We ran r2SCAN+rVV10 on a neutral In atom on Al's site in H-covered AlN(0001)-2×2 with N adatoms (slab area 1.00 nm² per cell) (remark: its k-points omit Γ, so the gap may be too wide) and found that its highest occupied level of the slab (with In in the third atomic layer, relative to vacuum) is -6.32 eV, its lowest unoccupied level of the slab (with In in the third atomic layer, relative to vacuum) is -2.23 eV, its highest occupied level of the slab (with In in the fifth atomic layer, relative to vacuum) is -6.33 eV and its lowest unoccupied level of the slab (with In in the fifth atomic layer, relative to vacuum) is -2.02 eV.
When the reaction Si-O + HF → Si-F + H-O of one molecule with one Si-O bond in amorphous Si$_4$O$_5$N$_2$ network (site selected as typical, Si–O distance 1.61 Å, first shell of 2 O and 2 N for the attacked Si and 2 Si for the leaving O, Si–O–Si = 167°) is calculated with PBE0-D3(BJ) on r2SCAN+rVV10 geometries (remark: a learned potential made the glass; a higher saddle may lie on the way), the calculated HOMO–LUMO gap of the transition-state cell at Γ is 6.12 eV.
When the reaction C6H4N3* + H2 → benzotriazole + H* at a full inhibitor layer of benzotriazole (bound by benzotriazole → C6H4N3* + ½ H2; 4.7 per nm²) on bare Cu(111) (1.48 nm² cell) is calculated with r2SCAN+rVV10, the d$_{TS}$(H–N) of the bond formed in the reaction is 1.33 Å, the H-H distance at the transition state, for a bond that the reaction breaks is 1.00 Å, the N-Cu interatomic distance at the TS geometry (min. of 3 bonds broken in the reaction) is 1.93 Å, the longest nitrogen–copper distance in the transition state among the 3 such bonds broken in the reaction is 2.61 Å, the lower bound for the imaginary normal-mode frequency of the first-order saddle point is 1141 cm⁻¹ and the zero-point correction to the TS energy referenced to the separated reactants is 0.08 eV.
When a surface Si atom (bonded to 3 Si, and to Al of the adsorbate; 0.4 Å below the adsorbate-free surface's top heavy atom) beside intact adsorbed AlMeCl2 on clean Si(100)-p(2×2) with buckled dimers (coverage = 0.85/nm2) is calculated with r2SCAN on r2SCAN+rVV10 geometries (remark: at best metastable, as a reacted form is lower), the initial-state Bader charge of Si (no core hole) is -0.42 e and the Si Bader charge (core-hole state, incl. hole charge) is -1.58 e.
When the fcc Cu(111) / 4 atomic planes of fcc Ir(111) / fcc Cu(111) junction (stack listed bottom to top, 13:12:13 surface unit cells, maximum strain 2.1%, twist between close-packed rows of successive crystals 16° then 16°, leads aligned) is calculated with r²SCAN (remark: an idealized interface), the electrons lost per unit area by the lower Cu (Bader analysis, negative if gained) is 2.1 e/nm², the net Bader charge of the Ir normalized to interface area is -4.2 e/nm² and the net Bader charge of the upper Cu normalised to interface area is 2.1 e/nm².
We ran r2SCAN ΔSCF on an O atom (of a hydroxyl; neighbours Zn at 2.07 Å (which has 5 O), In at 2.09 Å (4 O); H at 0.968 Å; 0.97 Å from the defect) at an O vacancy holding two H (charge +2; as one H on metal and a hydroxyl; the missing O was bonded to 2 In, 1 Ga and 1 Zn; nearest metals Zn at 2.0 Å, Ga at 2.1 Å, In at 2.6 Å, In at 2.7 Å and Ga at 3.3 Å) in low-density a-InGaZnO$_4$ (ρ = 4.75 g/cm³) (remark: a learned potential made the glass; without the cell's charged background, about 0.2 eV higher per unit of positive charge) and found that its O 1s chemical shift in binding energy, referenced to the average of all O sites in the defect-free film is 1.90 eV.
We ran HSE06 on r2SCAN geometries (VASP) on In on Si's site at the single Shockley stacking fault (3,1) on (0001) in silicon carbide (P6$_3$mc) (4H, Zhdanov symbol read toward the Si-face, q = -1, referenced to its hexagonal site in bulk on the low-energy side of the polar stacking fault) (remark: not checked against measurements; uncertain by about 0.005 eV from the potential step across the fault) and found that its site energy at 0.9 Å from the fault center toward the anion face (cubic stacking) is 0.024 eV and its segregation energy in a hexagonally stacked layer 1.6 Å from the fault centre towards the cation face is -0.072 eV.
When perovskite-phase BaZrO$_3$ with Ca occupying 2 of the Ba sites in 8 formula units (one quasi-random cell, stress-free, space group Pmm2) is calculated with DD-PBE0 on r2SCAN+rVV10 geometries (remark: not checked against measurements), the calculated electronic band gap is 5.29 eV.
We ran optB88-vdW//rev-vdW-DF2 on the reaction CHOH* → CH* + OH* on Si-terminated NiSi2(111) (remark: the same calculation in rev-vdW-DF2 missed its lab check) and found that its reaction barrier measured from the adsorbed reactant is 0.64 eV.
We ran r²SCAN on tungsten disilicide (I4/mmm) (crystal structure: C11b) and found that its Bader charge of W (on the site beside 10 Si) is 0.05 e and its Bader charge of Si (on the site beside 5 Si and 5 W) is -0.03 e.
When the reaction Ru(tmm)(CO)3 → Ru(tmm)(CO)2* + CO (Ru(tmm)(CO)3 = tricarbonyl(trimethylenemethane)ruthenium) at a full inhibitor layer of HCOOH (bound by HCOOH + OH* → CHO2* + H2O; 4.1 per nm²) on amorphous SiO$_2$ surface bearing 4.1 OH groups per nm² (at a gas pressure of 10 Pa, in a 1.45 nm² simulation cell) is calculated with transition-state theory on r2SCAN+rVV10 (remark: not checked against measurements; one patch of a glass that a learned potential made; the separated products may be too high; the slab has a lower form; with estimated vibrations), the Arrhenius desorption energy E$_{des}$ of the gaseous product, T = 250 °C is 0.24 eV, the log10 of the pre-exponential factor for product desorption in s⁻¹ at 250 °C is 15.1 and the log10 k$_{des}$ (k$_{des}$ in s⁻¹) for the gaseous product at 250 °C is 12.8.
We ran ωB97M-V//r2SCAN+rVV10 on the reaction N-H* + BuCCH → N-(BuCCH·H)* (BuCCH = 1-hexyne) on amorphous Si$_3$N$_4$ surface with 4.3 NH$_2$ nm⁻² and 4.3 NH nm⁻² (simulation cell cross-section 1.16 nm²) (remark: r2SCAN+rVV10 missed its lab check on barriers; its edge-sharing tetrahedra may be unusually reactive; one patch of a glass that a learned potential made; the slab has a lower form) and found that its reaction barrier from the adsorbed state is 1.94 eV and its saddle-point energy relative to the isolated reactants is 1.11 eV.
We ran transition-state theory on PBE0-D3(BJ) on the gas-phase reaction NbCl5 + SiH4 → NbHCl4 + SiH3Cl (remark: not checked against measurements) and found that its log10 k$_{eff}$ (s⁻¹) per molecule at 100 Pa co-reactant pressure and 200 °C is -4.2, its log10 k$_{eff}$ (s⁻¹) per molecule at 100 Pa co-reactant pressure and 300 °C is -2.9 and its log10 k$_{eff}$ (s⁻¹) per molecule at 100 Pa co-reactant pressure and 400 °C is -2.0.
When the reaction cyclo[CH(SiCl3)CHCHCHCH]* → cyclo[CH(SiCl2)CHCHCHCH]* + Cl* on Si-terminated C49-TiSi2(021) (axes a < c < b) is calculated with rev-vdW-DF2 (remark: this method missed its lab check; DFT didn't follow the whole path), the reaction barrier measured from the adsorbed reactant is 0.67 eV and the E$_a$,app (from the gas-phase reactant) is -0.54 eV.
When Si (Fd-3m) with Tl on 1.56% of the Si sites (7.7×10²⁰ cm⁻³) (periodic array of neutral dopants, at the undoped r2SCAN lattice, no spin-orbit coupling) is calculated with r²SCAN (remark: not checked against measurements), the E$_V$(doped) − E$_V$(undoped) with the host cores aligned is 0.237 eV, the spectral weight P$_{Km}$(k) of the valence band edge state is 78 %, the Tl character of the VBM is 10 %, the shift of the conduction band minimum on doping, referenced to the host atomic cores is 0.050 eV, the Bloch spectral weight of the CB edge is 97 % and the atom-projected weight of Tl at the conduction band edge E$_C$ is 1.7 %.
When the electron-induced dipolar dissociation of gaseous SiClBr$_2$I into Cl⁻ and SiBr$_2$I⁺ is calculated with B2GP-PLYP-D3(BJ)//ωB97X-D3(BJ) (remark: not checked against measurements), the 0 K thermochemical limit for the reaction is 8.26 eV.